At the r2SCAN+rVV10 with HSE06 band edges level, the Mg2GeO4(110) [Fd-3m]/Sr2Ta2O7(010) [Cmcm] interface shows a valence band offset ΔEv (positive if lower in the substrate) of -0.469 eV and a conduction band offset ΔEc (positive if lower in the substrate) of 0.423 eV.